Crystal & Symmetry & Functional & Result & observed \\
\hline
tetragonal CsMgTeF & P-42m & hybrid DFT (HSE06) & calculated band gap 3.28 eV & - \\
TaBO4 & I41/amd & hybrid DFT (HSE06) & calculated least direct gap 5.30 eV; density 8.04 g/cm³; energy above competing phases -56 meV/atom & density = 7.86 g/cm³ (behierite) \\